First-principles data

r²SCAN + T-matrix and Boltzmann transport gives Sn on Ga's site in ZnInGaO4 (R3m) (ordered model, charge +1, no free-carrier scattering, 1e20 defects/cm³, 300 K, relaxation-time approximation) (remark: this method missed its lab check on dopants that give free carriers; the defect's scattering is probably a little low; the real, disordered material conducts heat much less well) a phonon MFP Λ at κ<sub>cum</sub>/κ<sub>L</sub> = 50% of 180 nm.